compound  space group  method  result
Ba1 Cr1 O8 V2  P-3m1  r²SCAN+U  hole effective mass in the ab plane 3.5 m₀
ordered Mg0.25Cd0.75S  P-43m  r²SCAN+rVV10  electron density-of-states effective mass 0.20 m₀; effective density of states in the conduction band at 300 K 2.2e+18 cm^-3; CB1–CB2 separation 1.79 eV; hole effective mass 1.0 m₀; valence-band density-of-states effective mass 3.2 m₀; NV (300 K) 1.4e+20 cm^-3
Au1 Nb1 Zr6  I4/mmm  DFT (r2SCAN)  ε′(633 nm) -8.0; imaginary permittivity ε″ at 633 nm 28
Mg3Zn5  Cmmm  DFT (r2SCAN)  worst-axis ρ0λ 9.69 ×10⁻¹⁶ Ω m²
CsMgScF6  Imma  DFT (r2SCAN)  calculated volume deformation potential of the minimum direct band gap -1.72 eV; bulk modulus −V(∂P/∂V) 50.3 GPa
Cs1 Hg1 I3  C2/m  r²SCAN+rVV10  Hg–I nearest-neighbor distance 2.75 Å; Cs–I nearest-neighbor distance 3.87 Å
Ca2 Ge4 Ir1 Rh3  P-4m2  DFT (r2SCAN)  Ca-3d N(EF) per eV per Ca atom 0.19; Rh-4d N(EF) per eV per Rh atom 0.27; Ir-5d N(EF) per eV per Ir atom 0.27; Ge-4s N(EF) per eV per Ge atom 0.035; Ge-4p N(EF) per eV per Ge atom 0.19
HgAs2  C2/m  r²SCAN+rVV10  Im ε_inter at ħω = 0.5 eV 7.0; Im ε_inter at ħω = 0.75 eV 12; Im ε_inter at ħω = 1 eV 16; Im ε_inter at ħω = 1.25 eV 16; Im ε_inter at ħω = 1.5 eV 18; Im ε_inter at ħω = 2 eV 21